Calculated properties

r2SCAN + spin-orbit coupling gives Lu7Te (Cmcm) (r2SCAN structure, axes a < b < c) (remark: a lower, magnetic state may exist) a Sharvin conductance per unit area through the (111) plane of 0.419 ×10¹⁵ S/m².
DFT (PBEsol) gives Au4Al intermetallic (P2_13, No. 198) (at the r2SCAN equilibrium geometry) a Sharvin conductance per unit area through the (001) plane of 0.355 ×10¹⁵ S/m², a Sharvin conductance per unit area through the (110) plane of 0.363 ×10¹⁵ S/m² and a Sharvin conductance per unit area through the (111) plane of 0.366 ×10¹⁵ S/m².
LAK predicts that CsCl-type nickel beryllide (remark: not checked against measurements; the lattice has imaginary phonons at 295 K in one or more functionals) has a Sharvin conductance per unit area through the (001) plane of 0.910 ×10¹⁵ S/m², a Sharvin conductance per unit area through the (110) plane of 0.847 ×10¹⁵ S/m², a Sharvin conductance per unit area through the (111) plane of 0.863 ×10¹⁵ S/m² and a ⟨G/A⟩ in the ballistic limit, averaged over all plane normals of 0.868 ×10¹⁵ S/m².
LAK predicts that 4H hexagonal metallic silver (at the r2SCAN equilibrium geometry) has a Sharvin conductance per unit area through the (0001) plane of 0.855 ×10¹⁵ S/m², a Sharvin conductance per unit area through the (10-10) plane of 0.860 ×10¹⁵ S/m², a Sharvin conductance per unit area through the (11-20) plane of 0.912 ×10¹⁵ S/m² and a Sharvin conductance per unit area through the (10-11) plane of 0.862 ×10¹⁵ S/m².
r2SCAN meta-GGA gives YRu2Si2 (I4/mmm) (remark: not checked against measurements) a Sharvin conductance per unit area through the (001) plane of 0.668 ×10¹⁵ S/m², a Sharvin conductance per unit area through the (100) plane of 0.509 ×10¹⁵ S/m², a Sharvin conductance per unit area through the (110) plane of 0.486 ×10¹⁵ S/m², a Sharvin conductance per unit area through the (101) plane of 0.541 ×10¹⁵ S/m², a Sharvin conductance per unit area through the (111) plane of 0.491 ×10¹⁵ S/m² and a ⟨G/A⟩ in the ballistic limit, averaged over all plane normals of 0.560 ×10¹⁵ S/m².
DFT (PBEsol) gives C15b AuBe5 (at the r2SCAN equilibrium geometry) a Sharvin conductance per unit area through the (001) plane of 0.572 ×10¹⁵ S/m², a Sharvin conductance per unit area through the (110) plane of 0.559 ×10¹⁵ S/m² and a Sharvin conductance per unit area through the (111) plane of 0.556 ×10¹⁵ S/m².
r2SCAN meta-GGA predicts that elemental potassium (K) (Cmcm, No. 63) (crystal structure from r²SCAN, cell edges a, b, c in order of increasing length) (remark: in the main functional it relaxed into a higher symmetry) has a Sharvin conductance per unit area through the (001) plane of 0.325 ×10¹⁵ S/m², a Sharvin conductance per unit area through the (100) plane of 0.326 ×10¹⁵ S/m², a Sharvin conductance per unit area through the (010) plane of 0.326 ×10¹⁵ S/m², a Sharvin conductance per unit area through the (110) plane of 0.326 ×10¹⁵ S/m², a Sharvin conductance per unit area through the (101) plane of 0.327 ×10¹⁵ S/m² and a Sharvin conductance per unit area through the (011) plane of 0.326 ×10¹⁵ S/m².
DFT (PBEsol) gives yttrium rhodium germanide (YRh2Ge2) (I4/mmm, No. 139) (at the r2SCAN equilibrium geometry) a Sharvin conductance per unit area through the (001) plane of 0.574 ×10¹⁵ S/m², a Sharvin conductance per unit area through the (100) plane of 0.412 ×10¹⁵ S/m², a Sharvin conductance per unit area through the (110) plane of 0.401 ×10¹⁵ S/m², a Sharvin conductance per unit area through the (101) plane of 0.442 ×10¹⁵ S/m² and a Sharvin conductance per unit area through the (111) plane of 0.427 ×10¹⁵ S/m².
DFT (PBEsol) gives La2NiGa10 intermetallic (I4/mmm, No. 139) (at the r2SCAN equilibrium geometry) a Sharvin conductance per unit area through the (001) plane of 0.163 ×10¹⁵ S/m², a Sharvin conductance per unit area through the (100) plane of 0.320 ×10¹⁵ S/m², a Sharvin conductance per unit area through the (110) plane of 0.307 ×10¹⁵ S/m², a Sharvin conductance per unit area through the (101) plane of 0.318 ×10¹⁵ S/m² and a Sharvin conductance per unit area through the (111) plane of 0.306 ×10¹⁵ S/m².
LAK predicts that LuSn2 intermetallic (Cmcm, No. 63) (r2SCAN-relaxed structure, c < a < b) has a Sharvin conductance per unit area through the (001) plane of 0.577 ×10¹⁵ S/m², a Sharvin conductance per unit area through the (100) plane of 0.491 ×10¹⁵ S/m², a Sharvin conductance per unit area through the (010) plane of 0.417 ×10¹⁵ S/m², a Sharvin conductance per unit area through the (110) plane of 0.484 ×10¹⁵ S/m², a Sharvin conductance per unit area through the (101) plane of 0.521 ×10¹⁵ S/m² and a Sharvin conductance per unit area through the (011) plane of 0.577 ×10¹⁵ S/m².
r2SCAN meta-GGA gives Cu3Au-type HfRh3 (remark: not checked against measurements) a Sharvin conductance per unit area through the (001) plane of 0.991 ×10¹⁵ S/m², a Sharvin conductance per unit area through the (110) plane of 1.00 ×10¹⁵ S/m², a Sharvin conductance per unit area through the (111) plane of 1.03 ×10¹⁵ S/m² and a ⟨G/A⟩ in the ballistic limit, averaged over all plane normals of 1.01 ×10¹⁵ S/m².
HSE06 hybrid DFT gives B2 AuCd (Pm-3m) (r2SCAN structure) (remark: the lattice has imaginary phonons at 295 K in one or more functionals) a Sharvin conductance per unit area through the (001) plane of 0.809 ×10¹⁵ S/m², a Sharvin conductance per unit area through the (110) plane of 0.791 ×10¹⁵ S/m² and a Sharvin conductance per unit area through the (111) plane of 0.827 ×10¹⁵ S/m².
r2SCAN meta-GGA gives rhodium boride (Rh2B) (Pnma, No. 62) (r2SCAN-relaxed structure, b < a < c) a Sharvin conductance per unit area through the (111) plane of 0.629 ×10¹⁵ S/m².
r2SCAN + spin-orbit coupling predicts that NaHg2 intermetallic (P6/mmm, No. 191) (at the r2SCAN equilibrium geometry) (remark: the lattice has imaginary phonons at 295 K in one or more functionals) has a Sharvin conductance per unit area through the (0001) plane of 0.666 ×10¹⁵ S/m², a Sharvin conductance per unit area through the (10-10) plane of 0.517 ×10¹⁵ S/m², a Sharvin conductance per unit area through the (11-20) plane of 0.514 ×10¹⁵ S/m² and a Sharvin conductance per unit area through the (10-11) plane of 0.596 ×10¹⁵ S/m².
r2SCAN meta-GGA predicts that titanium carbide (Ti8C5) (R-3m, No. 166) (at the r2SCAN equilibrium geometry) has a Sharvin conductance per unit area through the (0001) plane of 0.214 ×10¹⁵ S/m², a Sharvin conductance per unit area through the (10-10) plane of 0.235 ×10¹⁵ S/m², a Sharvin conductance per unit area through the (11-20) plane of 0.228 ×10¹⁵ S/m² and a Sharvin conductance per unit area through the (10-11) plane of 0.236 ×10¹⁵ S/m².
r2SCAN + spin-orbit coupling predicts that zirconium copper silicide (Zr3Cu4Si4) (Immm, No. 71) (crystal structure from r²SCAN, cell edges a, b, c in order of increasing length) has a Sharvin conductance per unit area through the (111) plane of 0.394 ×10¹⁵ S/m².
r2SCAN meta-GGA gives barium copper arsenide (BaCu4As2) (R-3m, No. 166) (at the r2SCAN equilibrium geometry) a Sharvin conductance per unit area through the (0001) plane of 0.183 ×10¹⁵ S/m², a Sharvin conductance per unit area through the (10-10) plane of 0.244 ×10¹⁵ S/m², a Sharvin conductance per unit area through the (11-20) plane of 0.241 ×10¹⁵ S/m² and a Sharvin conductance per unit area through the (10-11) plane of 0.245 ×10¹⁵ S/m².
DFT (PBEsol) predicts that strontium digallide (SrGa2) (P6/mmm, No. 191) (at the r2SCAN equilibrium geometry) has a Sharvin conductance per unit area through the (0001) plane of 0.236 ×10¹⁵ S/m², a Sharvin conductance per unit area through the (10-10) plane of 0.416 ×10¹⁵ S/m², a Sharvin conductance per unit area through the (11-20) plane of 0.413 ×10¹⁵ S/m² and a Sharvin conductance per unit area through the (10-11) plane of 0.365 ×10¹⁵ S/m².
r2SCAN meta-GGA predicts that La11Ni4In9 (Cmmm) (r2SCAN structure, axes c < a < b) has a Sharvin conductance per unit area through the (001) plane of 0.345 ×10¹⁵ S/m², a Sharvin conductance per unit area through the (100) plane of 0.137 ×10¹⁵ S/m², a Sharvin conductance per unit area through the (010) plane of 0.156 ×10¹⁵ S/m², a Sharvin conductance per unit area through the (110) plane of 0.149 ×10¹⁵ S/m², a Sharvin conductance per unit area through the (101) plane of 0.338 ×10¹⁵ S/m² and a Sharvin conductance per unit area through the (011) plane of 0.343 ×10¹⁵ S/m².
r2SCAN + spin-orbit coupling predicts that YB6 (Pm-3m) (r2SCAN structure) has a Sharvin conductance per unit area through the (001) plane of 0.510 ×10¹⁵ S/m², a Sharvin conductance per unit area through the (110) plane of 0.471 ×10¹⁵ S/m² and a Sharvin conductance per unit area through the (111) plane of 0.479 ×10¹⁵ S/m².
r2SCAN + spin-orbit coupling predicts that barium magnesium germanide (BaMgGe) (P4/nmm, No. 129) (at the r2SCAN equilibrium geometry) (remark: its Fermi surface is small, so slight doping could change this greatly) has a Sharvin conductance per unit area through the (001) plane of 0.0304 ×10¹⁵ S/m², a Sharvin conductance per unit area through the (100) plane of 0.0490 ×10¹⁵ S/m², a Sharvin conductance per unit area through the (110) plane of 0.0474 ×10¹⁵ S/m², a Sharvin conductance per unit area through the (101) plane of 0.0447 ×10¹⁵ S/m² and a Sharvin conductance per unit area through the (111) plane of 0.0459 ×10¹⁵ S/m².
r2SCAN + spin-orbit coupling predicts that LuRh3B2 (P6/mmm) (r2SCAN structure) has a Sharvin conductance per unit area through the (0001) plane of 0.972 ×10¹⁵ S/m², a Sharvin conductance per unit area through the (10-10) plane of 0.317 ×10¹⁵ S/m², a Sharvin conductance per unit area through the (11-20) plane of 0.321 ×10¹⁵ S/m² and a Sharvin conductance per unit area through the (10-11) plane of 0.828 ×10¹⁵ S/m².
DFT (PBEsol) predicts that L12 trinickel silicide (remark: not checked against measurements) has a Sharvin conductance per unit area through the (001) plane of 0.258 ×10¹⁵ S/m², a Sharvin conductance per unit area through the (110) plane of 0.290 ×10¹⁵ S/m², a Sharvin conductance per unit area through the (111) plane of 0.294 ×10¹⁵ S/m² and a ⟨G/A⟩ in the ballistic limit, averaged over all plane normals of 0.285 ×10¹⁵ S/m².
LAK predicts that rubidium copper sulfide (RbCu4S3) (P4/mmm, No. 123) (at the r2SCAN equilibrium geometry) has a Sharvin conductance per unit area through the (001) plane of 0.0905 ×10¹⁵ S/m², a Sharvin conductance per unit area through the (100) plane of 0.304 ×10¹⁵ S/m², a Sharvin conductance per unit area through the (110) plane of 0.286 ×10¹⁵ S/m², a Sharvin conductance per unit area through the (101) plane of 0.291 ×10¹⁵ S/m² and a Sharvin conductance per unit area through the (111) plane of 0.280 ×10¹⁵ S/m².
LAK gives NiAsSe (P2_13, No. 198) (at the r2SCAN equilibrium geometry) a Sharvin conductance per unit area through the (001) plane of 0.481 ×10¹⁵ S/m², a Sharvin conductance per unit area through the (110) plane of 0.435 ×10¹⁵ S/m² and a Sharvin conductance per unit area through the (111) plane of 0.444 ×10¹⁵ S/m².
r2SCAN + spin-orbit coupling predicts that Re3B (Cmcm) (r2SCAN structure, axes a < c < b) has a Sharvin conductance per unit area through the (111) plane of 0.846 ×10¹⁵ S/m².
TASK predicts that platinum silver silicide (Pt5AgSi) (P4/mmm, No. 123) (remark: not checked against measurements) has a Sharvin conductance per unit area through the (001) plane of 0.878 ×10¹⁵ S/m², a Sharvin conductance per unit area through the (100) plane of 0.860 ×10¹⁵ S/m², a Sharvin conductance per unit area through the (110) plane of 0.850 ×10¹⁵ S/m², a Sharvin conductance per unit area through the (101) plane of 0.903 ×10¹⁵ S/m², a Sharvin conductance per unit area through the (111) plane of 0.857 ×10¹⁵ S/m² and a ⟨G/A⟩ in the ballistic limit, averaged over all plane normals of 0.887 ×10¹⁵ S/m².
LAK predicts that Td-tungsten(IV) telluride (crystal structure from r²SCAN, cell edges a, b, c in order of increasing length) (remark: without dispersion, so weakly bound layers or chains may lie too far apart; its Fermi surface is small, so slight doping could change this greatly) has a Sharvin conductance per unit area through the (001) plane of 0.0130 ×10¹⁵ S/m², a Sharvin conductance per unit area through the (100) plane of 0.0354 ×10¹⁵ S/m², a Sharvin conductance per unit area through the (010) plane of 0.0371 ×10¹⁵ S/m², a Sharvin conductance per unit area through the (110) plane of 0.0357 ×10¹⁵ S/m², a Sharvin conductance per unit area through the (101) plane of 0.0347 ×10¹⁵ S/m² and a Sharvin conductance per unit area through the (011) plane of 0.0346 ×10¹⁵ S/m².
HSE06 hybrid DFT predicts that CuAuSn intermetallic (I4/mmm, No. 139) (at the r2SCAN equilibrium geometry) has a Sharvin conductance per unit area through the (001) plane of 0.527 ×10¹⁵ S/m², a Sharvin conductance per unit area through the (100) plane of 0.771 ×10¹⁵ S/m², a Sharvin conductance per unit area through the (110) plane of 0.745 ×10¹⁵ S/m², a Sharvin conductance per unit area through the (101) plane of 0.771 ×10¹⁵ S/m² and a Sharvin conductance per unit area through the (111) plane of 0.747 ×10¹⁵ S/m².
HSE06 hybrid DFT predicts that Ca2In intermetallic (Pnma, No. 62) (r2SCAN-relaxed structure, b < a < c) has a Sharvin conductance per unit area through the (111) plane of 0.182 ×10¹⁵ S/m².
LAK predicts that Heusler Ni2HfAl (Fm-3m, No. 225) (at the r2SCAN equilibrium geometry) has a Sharvin conductance per unit area through the (001) plane of 0.672 ×10¹⁵ S/m², a Sharvin conductance per unit area through the (110) plane of 0.770 ×10¹⁵ S/m² and a Sharvin conductance per unit area through the (111) plane of 0.830 ×10¹⁵ S/m².
r2SCAN meta-GGA gives La5Ni6In11 intermetallic (Cmmm, No. 65) (r2SCAN-relaxed structure, c < a < b) a Sharvin conductance per unit area through the (111) plane of 0.243 ×10¹⁵ S/m².